Simulation summary

With r2SCAN+rVV10, we obtain for FeTaSc2 (Imm2) an average DOS within approximately ±0.2 eV of the Fermi level of 0.554 states/eV per atom and a mean Fermi speed of 3.558 10⁵ m/s.

With GGA-PBEsol, we obtain for V5P6 (Cmmm) a cell volume per atom of 13 Å^3/atom.

Calculations on In2Ag2Cu (P-3m1) with HSE (remark: doubtful: it includes the strain energy of another functional's geometry) yield a ΔHf of 0.0 eV/atom.

With HSE, we obtain for Mg2Hg3S5 (I-4m2) a cell volume per atom of 25 Å^3/atom.

Calculations on HgCd3Se4 (Amm2) with r²SCAN yield a cell volume per atom of 29 Å^3/atom.

Calculations on InBi (P4/mmm) (at 4 GPa) with BLYP (remark: doubtful) yield a mean Fermi speed of 8.676 10⁵ m/s.

With r²SCAN, we obtain for gamma-CuTi-type AgTi (+0.8% uniaxial strain along [110]) (remark: doubtful) a mean Fermi speed of 4.222 10⁵ m/s.

Calculations on C5H4O3 (P21/c) (at 4 GPa) with DD-PBE0 yield a calculated minimum direct band gap of 5.867 eV.

With GGA-PBEsol, we obtain for bcc Fe (Im-3m) (-0.8% uniaxial strain along [111]) a calculated energy gap of 0.0 eV. Experiment gives unstrained Fe (Im-3m) a band gap of 0 eV (a metal, no gap).

With GGA-PBEsol, we obtain for Ca2Ni6SnC (R-3m) (-1.2% biaxial strain in the (0001) plane) (remark: doubtful: the average over energy may be far from the value at the Fermi level itself, and can even change the other way) an average DOS within approximately ±0.2 eV of the Fermi level of 0.494 states/eV per atom.

Calculations on CsCl-type AlIr (+1.5% biaxial strain in the (111) plane, other dimensions held) with PET-OMat-S (machine-learned potential) yield a strain energy Es of 9.923 meV/atom and a mean in-plane stress σ∥ (positive = tensile) of 7.420 GPa.

Calculations on MnGaSi (Pnma) with MACE-MPA-0 (machine-learned potential) yield a cell volume per atom of 12 Å^3/atom.